First-principles data

rev-vdW-DF2 gives CO adsorbed on the Ni (111) facet a ΔZPE_ads of 0.05 eV, a sum of net atomic Bader charges over the adsorbate of -0.38 e, an adsorbate-induced work function change, one adsorbate per 0.85 nm² of 0.36 eV and a highest unscaled harmonic adsorbate frequency ω_max of 1764 cm^-1.

rev-vdW-DF2 gives CH3NCH2 on Al/Ir-terminated IrAl(110) a ΔZPE_ads of 0.07 eV, a sum of net atomic Bader charges over the adsorbate of -0.76 e, an adsorbate-induced work function change, one adsorbate per 1.02 nm² of -0.52 eV and a highest unscaled harmonic adsorbate frequency ω_max of 2980 cm^-1.